{"formula": "LaPt2CuAl", "sg": "I-4m2", "xc": "r²SCAN", "states at Fermi level with spin-orbit coupling [per eV per atom]": 0.42, "cohesive energy with spin-orbit coupling [eV/atom]": 5.23}
{"formula": "LaZn13", "sg": "Fm-3c", "xc": "r²SCAN", "field gradient Vzz (La) [×10²¹ V/m²]": 0.00}